[PBEsol] Co4Ni3Pt3Cu2 (I4/mmm): energy of mixing ΔE_mix (reference states: Co2Pt3Cu and Co2Ni3Cu, both in space group P4/mmm) = -17.58 meV per atom, VRH Poisson's ratio = 0.311, polycrystalline longitudinal sound velocity = 5.265 km s⁻¹, aggregate shear-wave velocity VS = 2.759 km s⁻¹, θD from the mean sound velocity = 403.0 K